DFT results

At the HISS level, copper(II) metavanadate (CuV₂O₆) (space group P1̄, triclinic) shows a conduction-band effective mass of 2.35 m_e. At the DFT-r2SCAN level, LiGe₂P₃ (space group Cc, monoclinic) shows a conduction-band effective mass of 0.25 m_e. According to rVV10, LiTlO (space group P6₃mc, hexagonal) has a conduction-band effective mass of 0.30 m_e. According to OFR2, Li₂SrCrO₄ (space group I4̄2m, tetragonal) has a conduction-band effective mass of 2.28 m_e.